r2SCAN run on Ag7 F2 S2 (C2/m, monoclinic) finished: real part ε1 of the complex permittivity for 633 nm light = 7.1, ε″(633 nm) = 3.3
r2SCAN run on MgTiPdIn (P4mm) finished: real part ε1 of the complex permittivity for 633 nm light = 3.0, ε″(633 nm) = 21
r2SCAN run on Al3 Ge2 Hf2 (C2/m, monoclinic) finished: real part ε1 of the complex permittivity for 633 nm light = 6.8, ε″(633 nm) = 28
r2SCAN run on Pt4AuIn (P21/m) finished: real part ε1 of the complex permittivity for 633 nm light = -11, ε″(633 nm) = 21
r2SCAN run on Ir1 Pt4 Rh5 (P4/mmm, tetragonal) finished: real part ε1 of the complex permittivity for 633 nm light = -31, ε″(633 nm) = 28
r2SCAN run on Ga2 In1 Sn2 (P4/mbm, tetragonal) finished: real part ε1 of the complex permittivity for 633 nm light = -46, ε″(633 nm) = 26
r2SCAN run on Ga8 Ru1 U2 (P4/mmm, tetragonal) finished: real part ε1 of the complex permittivity for 633 nm light = 1.9, ε″(633 nm) = 23
r2SCAN run on Ge2 Rh3 Sr1 (Imma, orthorhombic) finished: real part ε1 of the complex permittivity for 633 nm light = -1.2, ε″(633 nm) = 19